DFT results

rhombohedral ZrTaN3 (R3c); r²SCAN; total magnetic moment per atom: 0.00 μB per atom
monoclinic Sr2LaSbO6 (P21/c); r²SCAN; total magnetic moment per atom: 0.00 μB per atom
Ca2H2Br (P-3m1); LDA; total magnetic moment per atom: 0.00 μB per atom
hexagonal Na3Li2Ir3N3 (P-62m); r²SCAN; total magnetic moment per atom: 0.00 μB per atom
hexagonal KSr2Cu2I2 (P-6m2); r²SCAN; total magnetic moment per atom: 0.00 μB per atom
orthorhombic SrCdGeSe4 (Ama2); r²SCAN+rVV10; total magnetic moment per atom: 0.00 μB per atom
monoclinic UV2O8 (C2/m); r²SCAN; total magnetic moment per atom: 0.00 μB per atom
NH4Na2I3 (Imm2); r²SCAN+rVV10; total magnetic moment per atom: 0.00 μB per atom